First-principles data

When BaSrHfTiO$_{6}$ (#47) is calculated with MACE-MPA-0+D3(BJ) (machine-learned potential), the G$_{H}$ is 102.3 GPa, the modulus of elasticity (Hill average) is 256.1 GPa, the highest Γ-point phonon frequency of the simulation cell is 773.5 1/cm, the Poisson's ratio (Voigt–Reuss–Hill average) is 0.252, the aggregate compressional wave velocity V$_{P}$ is 6.733 km/s and the polycrystalline transverse sound velocity is 3.877 km/s.
When hexagonal diamond elemental silicon (#194) is calculated with Tersoff (force field), the G$_{H}$ is 57.60 GPa, the modulus of elasticity (Hill average) is 144.8 GPa, the single-crystal elastic constant C11 is 178.1 GPa, the single-crystal elastic constant C12 is 60.69 GPa, the single-crystal elastic constant C13 is 58.99 GPa and the single-crystal elastic constant C33 is 179.8 GPa. When Si (Fd-3m) is measured, the shear modulus is 64 GPa (300 K) and the Young's modulus is 165 GPa.
We ran PBEsol on Pb$_{4}$S$_{3}$Se (#47) and found that its G$_{H}$ is 32.19 GPa, its modulus of elasticity (Hill average) is 81.60 GPa, its Poisson's ratio (Voigt–Reuss–Hill average) is 0.267, its aggregate compressional wave velocity V$_{P}$ is 3.583 km/s, its polycrystalline transverse sound velocity is 2.019 km/s and its Debye temperature from elastic constants is 224.6 K.
When InAl$_{4}$ (#139) is calculated with PET-OMat-S (machine-learned potential), the G$_{H}$ is 15.30 GPa, the modulus of elasticity (Hill average) is 42.25 GPa, the single-crystal elastic constant C11 is 84.67 GPa, the single-crystal elastic constant C12 is 48.63 GPa, the single-crystal elastic constant C13 is 46.25 GPa and the single-crystal elastic constant C33 is 81.89 GPa.
When 3C-aluminium nitride is calculated with r2SCAN, the G$_{H}$ is 132.2 GPa, the modulus of elasticity (Hill average) is 327.9 GPa, the single-crystal elastic constant C11 is 307.8 GPa, the single-crystal elastic constant C12 is 161.6 GPa, the single-crystal elastic constant C44 is 196.5 GPa and the Poisson's ratio (Voigt–Reuss–Hill average) is 0.240. In experiments on AlN (P63mc), the shear modulus is 127 GPa (typical polycrystalline ceramic, density 3.23 g/cm3) and the Young's modulus is 350 GPa (typical value). In experiments on AlN (hexagonal, P63mc), the Poisson's ratio is 0.25 (ceramic).
When AlGa$_{2}$As$_{3}$ (#8) is calculated with GFN1-xTB (tight binding), the G$_{H}$ is 28.41 GPa and the modulus of elasticity (Hill average) is 73.38 GPa.
We ran SevenNet-0 (machine-learned potential) on Ag$_{4}$I$_{3}$Br (#221) and found that its G$_{H}$ is 10.13 GPa, its modulus of elasticity (Hill average) is 27.90 GPa, its highest Γ-point phonon frequency of the simulation cell is 85.89 1/cm, its AgBr–AgI mixing energy (Fm$\bar{3}$m endmembers as reference) is -1.314 meV per atom, its Poisson's ratio (Voigt–Reuss–Hill average) is 0.378 and its aggregate compressional wave velocity V$_{P}$ is 2.804 km/s.
We ran vdW-DF-cx on zinc-blende tin monocarbide (#216) and found that its G$_{H}$ is 80.05 GPa, its modulus of elasticity (Hill average) is 194.9 GPa, its single-crystal elastic constant C11 is 186.5 GPa, its single-crystal elastic constant C12 is 79.34 GPa, its single-crystal elastic constant C44 is 104.8 GPa and its Poisson's ratio (Voigt–Reuss–Hill average) is 0.218.
We ran MACE-MPA-0 (machine-learned potential) on In$_{2}$AlPAs$_{2}$ (#44) and found that its G$_{H}$ is 28.13 GPa, its modulus of elasticity (Hill average) is 74.02 GPa, its Poisson's ratio (Voigt–Reuss–Hill average) is 0.316, its empirically estimated Vickers hardness is 4.247 GPa, its aggregate compressional wave velocity V$_{P}$ is 4.754 km/s and its polycrystalline transverse sound velocity is 2.467 km/s.
When LaNdB$_{8}$C$_{4}$ (#139) is calculated with SevenNet-0 (machine-learned potential) (remark: not the ground state; doubtful: it relaxed to a cell whose proportions differ from the given one's by over 8%), the G$_{H}$ is 46.20 GPa, the modulus of elasticity (Hill average) is 128.8 GPa, the highest Γ-point phonon frequency of the simulation cell is 1233 1/cm and the LaB$_{4}$C$_{2}$–NdB$_{4}$C$_{2}$ mixing energy (P4/mmm endmembers as reference) is -1.609 meV per atom.
When In$_{2}$GaAlAs$_{4}$ (#25) is calculated with LDA, the G$_{H}$ is 34.33 GPa, the modulus of elasticity (Hill average) is 87.95 GPa, the Poisson's ratio (Voigt–Reuss–Hill average) is 0.281, the empirically estimated Vickers hardness is 5.184 GPa, the aggregate compressional wave velocity V$_{P}$ is 4.633 km/s and the polycrystalline transverse sound velocity is 2.558 km/s.
When Al$_{6}$SbP$_{2}$As$_{3}$ (#8) is calculated with GFN1-xTB (tight binding), the G$_{H}$ is 30.02 GPa, the modulus of elasticity (Hill average) is 78.75 GPa and the highest Γ-point phonon frequency of the simulation cell is 422.7 1/cm.
We ran MACE-MPA-0 (machine-learned potential) on HfSiN$_{2}$O (#8) and found that its G$_{H}$ is 58.72 GPa, its modulus of elasticity (Hill average) is 146.3 GPa, its highest Γ-point phonon frequency of the simulation cell is 875.9 1/cm, its Poisson's ratio (Voigt–Reuss–Hill average) is 0.246, its aggregate compressional wave velocity V$_{P}$ is 5.473 km/s and its polycrystalline transverse sound velocity is 3.178 km/s.
We ran rigid-ion Morse (force field) on MgZn3Ge4O12 (C2) and found that its G$_{H}$ is 27.75 GPa, its modulus of elasticity (Hill average) is 68.43 GPa, its highest Γ-point phonon frequency of the simulation cell is 1014 1/cm, its MgGeO$_{3}$–ZnGeO$_{3}$ mixing energy (C2/c endmembers as reference) is -1.361 meV per atom, its Poisson's ratio (Voigt–Reuss–Hill average) is 0.233 and its aggregate compressional wave velocity V$_{P}$ is 4.200 km/s.
When ilmenite-type sodium niobium oxide is calculated with PET-OMat-S (machine-learned potential), the G$_{H}$ is 36.62 GPa, the modulus of elasticity (Hill average) is 94.40 GPa, the single-crystal elastic constant C11 is 182.4 GPa, the single-crystal elastic constant C12 is 87.90 GPa, the single-crystal elastic constant C13 is 26.54 GPa and the single-crystal elastic constant C33 is 91.25 GPa.
When In$_{2}$Ga$_{2}$P$_{3}$As (#38) is calculated with PET-OMat-S (machine-learned potential), the G$_{H}$ is 35.13 GPa, the modulus of elasticity (Hill average) is 88.48 GPa, the Poisson's ratio (Voigt–Reuss–Hill average) is 0.260, the empirically estimated Vickers hardness is 5.304 GPa, the aggregate compressional wave velocity V$_{P}$ is 4.856 km/s and the polycrystalline transverse sound velocity is 2.767 km/s.